Au2Ti in I4/mmm, no. 139, Ge substitutional on Au (Ge_Au), sublattice concentration 1/18 by vdW-DF2 -> average DOS within approximately ±0.4 eV of the Fermi level 0.748 states/eV per atom, degree of spin polarisation around EF 15.77 %, total spin moment ms of the cell 4.748 Bohr magnetons, maximum spin magnetic moment on a single atom 0.626 Bohr magnetons
rocksalt ScSe in Fm-3m, no. 225, In substitutional on Sc (In_Sc), sublattice concentration 1/16 by DFT-HSE06 -> average DOS within approximately ±0.4 eV of the Fermi level 0.425 states/eV per atom
Au14CuGe in Amm2 by DFT-PBEsol -> average DOS within approximately ±0.4 eV of the Fermi level 0.324 states/eV per atom
CdAl11Ag3Au9Sr6 in P2, no. 3 by BEEF-vdW -> average DOS within approximately ±0.4 eV of the Fermi level 0.478 states/eV per atom
Zr4Ni7Ge6 in Im-3m by optB86b-vdW -> average DOS within approximately ±0.4 eV of the Fermi level 0.771 states/eV per atom
AlV2C MAX phase in P6_3/mmc, no. 194, Mn substitutional on Al (Mn_Al), sublattice concentration 1/8 by DFT-PBEsol -> average DOS within approximately ±0.4 eV of the Fermi level 0.580 states/eV per atom, degree of spin polarisation around EF -1.25 %, total spin moment ms of the cell 2.178 Bohr magnetons, maximum spin magnetic moment on a single atom 2.866 Bohr magnetons
SnLaMg in I4/mmm, no. 139, neutral vacant La site (Va_La), 30 atoms/cell by DFT-HSE06 (remark: doubtful: the average over energy may be far from the value at the Fermi level itself, and can even change the other way) -> average DOS within approximately ±0.4 eV of the Fermi level 0.420 states/eV per atom
PbSnLa4Ge4 in P4/m, no. 83 by MS-PBEl -> average DOS within approximately ±0.4 eV of the Fermi level 0.445 states/eV per atom, formation energy referenced to the P4/mbm phases of La2SnGe2 and La2PbGe2 -0.506 meV atom⁻¹
A15 AuTa3 by TM (remark: doubtful: the average over energy may be far from the value at the Fermi level itself, and can even change the other way) -> average DOS within approximately ±0.4 eV of the Fermi level 1.119 states/eV per atom
In5PtZr in P4/mmm, no. 123, Pd substitutional on Pt (Pd_Pt), sublattice concentration 1/4 by r²SCAN+rVV10 -> average DOS within approximately ±0.4 eV of the Fermi level 0.423 states/eV per atom
SrZn3Ga in I4mm, neutral Zn vacancy (5-fold site), 25-atom cell by DFT-PBEsol -> average DOS within approximately ±0.4 eV of the Fermi level 0.459 states/eV per atom
Al4Pd3PtCa2 in P-4m2, no. 115 by DFT-HSE06 -> average DOS within approximately ±0.4 eV of the Fermi level 0.379 states/eV per atom
PdHfTe4 in P-3m1, no. 164, I substitutional on Te (I_Te) (next to 3 Pd), sublattice concentration 1/16 by LDA (VWN) -> average DOS within approximately ±0.4 eV of the Fermi level 0.491 states/eV per atom
Sc6Se5S in C2/m, neutral Sc vacancy (site 2 of 2), 36-atom cell by DFT-r2SCAN -> average DOS within approximately ±0.4 eV of the Fermi level 0.431 states/eV per atom
HfZrGe2 in R-3m, neutral Hf vacancy, 52-atom cell by DFT-PBEsol -> average DOS within approximately ±0.4 eV of the Fermi level 0.346 states/eV per atom
TaSn3SSe7 in Pm, Bi substituting for Se (site 7 of 7), 14.3% Bi by r²SCAN+rVV10 (remark: doubtful: the average over energy may be far from the value at the Fermi level itself, and can even change the other way) -> average DOS within approximately ±0.4 eV of the Fermi level 0.224 states/eV per atom
tetragonal YC2 in I4/mmm, no. 139, O substitutional on C (O_C), sublattice concentration 1/16 by DFT-PBEsol -> average DOS within approximately ±0.4 eV of the Fermi level 0.260 states/eV per atom
BaSrPdAg in F-43m, Cd substituting for Ag, 1 in 8 by WC -> average DOS within approximately ±0.4 eV of the Fermi level 0.554 states/eV per atom
Ga3RhTi2 in P6_3/mmc, no. 194 by HISS -> average DOS within approximately ±0.4 eV of the Fermi level 0.401 states/eV per atom
V3Co in Pm-3n, Li substituting for Co, 1 in 8 by r²SCAN-L -> average DOS within approximately ±0.4 eV of the Fermi level 1.067 states/eV per atom
TaSiC2 in P-4m2, no. 115, Nb substitutional on Ta (Nb_Ta), sublattice concentration 1/8 by DFT-r2SCAN -> average DOS within approximately ±0.4 eV of the Fermi level 0.259 states/eV per atom
MgB in R-3m, no. 166, neutral vacant B site (Va_B), 52 atoms/cell by DFT-HSE06 -> average DOS within approximately ±0.4 eV of the Fermi level 0.167 states/eV per atom
TiNbZn4 in F-43m by DFT-PBEsol -> average DOS within approximately ±0.4 eV of the Fermi level 0.968 states/eV per atom
Cd2SrGe2 in I4/mmm, no. 139, Sb substitutional on Ge (Sb_Ge), sublattice concentration 1/10 by DFT-PBEsol -> average DOS within approximately ±0.4 eV of the Fermi level 0.365 states/eV per atom
ZnPt5As in P4/mmm, no. 123 by DFT-r2SCAN -> average DOS within approximately ±0.4 eV of the Fermi level 0.435 states/eV per atom
ZrNi4Cu in F-43m, neutral Ni-on-Cu antisite, 24-atom cell by DFT (LDA) -> average DOS within approximately ±0.4 eV of the Fermi level 0.894 states/eV per atom
Sc4Y2Ge3O2 in I4/mmm, no. 139, neutral vacant Ge site (Va_Ge) (8-fold site), 33 atoms/cell by DFT (LDA) -> average DOS within approximately ±0.4 eV of the Fermi level 0.647 states/eV per atom
SnIn3Cu8 in Cm, no. 8, neutral vacant Cu site (Va_Cu) (site 1 of 4), 36 atoms/cell by DFT-PBEsol -> average DOS within approximately ±0.4 eV of the Fermi level 0.257 states/eV per atom
BaPd4BiP2 in P4/mmm, Pb substituting for Bi, 1 in 4 by DFT-HSE06 -> average DOS within approximately ±0.4 eV of the Fermi level 0.478 states/eV per atom
Ni2CoTiSi2 in P2_1/m, no. 11, neutral antisite Ti on the Si sublattice (Ti_Si) (7-fold site), 24 atoms/cell by DFT (LDA) -> average DOS within approximately ±0.4 eV of the Fermi level 0.659 states/eV per atom
Hf5TaRu6 in Immm by MS0 -> average DOS within approximately ±0.4 eV of the Fermi level 0.440 states/eV per atom
Al5RhCa in P4/mmm, no. 123, La substitutional on Ca (La_Ca), sublattice concentration 1/4 by DFT-PBEsol -> average DOS within approximately ±0.4 eV of the Fermi level 0.324 states/eV per atom